When AlBN$_{2}$ (Pm) (-1% uniaxial strain along [100]) is calculated with r2SCAN+rVV10, the maximum distance from N to its first-shell neighbors is 1.606 angstrom and the average transverse strain is 0.051 %.